Calculated properties

Formula  Symmetry  System  Functional  Remark  E_form [eV per atom]  expt.
TiCoGe  Pnma  -  r2SCAN+rVV10  -  -0.6  -
wurtzite-stannite Cu₂HgSiS₄  -  -  PBEsol  -  -0.4  -
tetragonal BaAg₂GaGe  P4/nmm  -  r2SCAN+SOC  doubtful: it includes the strain energy of another functional's geometry  -0.3  -
trigonal Cr₂WMoN₄  P3m1  -  PBEsol  -  -0.6  -
monoclinic In₇GaS₈  Pm  -  r²SCAN  -  -0.7  -
monoclinic HfWO₅  Pm  -  SCAN  -  -2.8  -
tetragonal LaRhPdSi₂  I4̄m2  -  r2SCAN+SOC  doubtful: it includes the strain energy of another functional's geometry  -1.0  -
monoclinic Sb₃AsSe₆  P2₁/m  2D sheet, 1 monolayer  vdW-DF2  doubtful: it includes the strain energy of another functional's geometry  0.0  -
monoclinic PdPtGe₂S₈  C2/m  -  PET-OMat-S (machine-learned potential)  doubtful: it includes the strain energy of another functional's geometry  -0.3  -
monoclinic ZrSnS₄  C2/c  -  TM  doubtful: it includes the strain energy of another functional's geometry  -1.1  -
trigonal Cu₂HfP₂  P3̄m1  -  LDA  doubtful: it includes the strain energy of another functional's geometry  -0.7  -
monoclinic In₂Te  C2/m  -  PBEsol+D3(BJ)  doubtful: it includes the strain energy of another functional's geometry  -0.1  In2Te (orthorhombic, Pnnm): formation enthalpy -79.9 kJ/mol (298 K)
cubic Cs₄Ta₃BiO₁₂  Im3̄m  -  OFR2  doubtful: it includes the strain energy of another functional's geometry  -2.2  -
tetragonal Ni₂Pd₃AuZn₆  I4mm  -  SevenNet-0 (machine-learned potential)  doubtful: it relaxed to a cell whose proportions differ from the given one's by over 8%  -0.4  -
BaSr5ZrO8  Immm  -  PBEsol  -  -3.0  -
trigonal Pd₂₅Ge₉  P3̄  -  LDA  doubtful: it includes the strain energy of another functional's geometry  -0.4  -
tetragonal Mg₂NbPd₃  P4/mmm  -  optB86b-vdW  doubtful: it includes the strain energy of another functional's geometry  -0.6  -
monoclinic GaSi₂GeC₃N  Pm  -  PET-OMAD-S (machine-learned potential)  -  -0.2  -
orthorhombic Eu₂Se₃S  Imm2  -  SOGGA  doubtful: it includes the strain energy of another functional's geometry  -1.4  -
Cd4ZnS4Te  I-4m2  -  PBEsol  -  -0.6  -
rhombohedral InGaAl₂S₆  R3  -  PET-OMat-S (machine-learned potential)  -  -0.7  -
HfZrPd2Ge2  Pmn21  -  optB88-vdW  doubtful: it includes the strain energy of another functional's geometry  -0.8  -
monoclinic Ti₂BiSb  P2₁  -  MS-PBEl  doubtful: it includes the strain energy of another functional's geometry  -0.4  -
L21 HfNi₂Ga  -  -  HSE06  doubtful: it includes the strain energy of another functional's geometry  -0.6  -
monoclinic ZrSn₂SSe₅  Cm  -  r2SCAN+D3(BJ)  -  -0.8  -
orthorhombic HfTiS₄  Imma  -  LDA  -  -1.8  -
orthorhombic HfSiC₂  Pmc2₁  -  PBEsol  -  -0.1  -
monoclinic Fe₂Co₃PdPt  Cm  -  PBEsol  -  0.0  -
LaLu5IrTe2  Amm2  -  MACE-MPA-0 (machine-learned potential)  -  -0.8  -
V3Co7  C2/m  -  HSE06  doubtful: it includes the strain energy of another functional's geometry  0.4  -
PbO  P212121  -  r²SCAN  -  -1.2  PbO (red, P4/nmm): formation enthalpy -218.99 kJ/mol, or -1.1348 eV/atom (298 K)
orthorhombic Ba₂Ru₂AsP  Imma  -  PBEsol  -  -0.8  -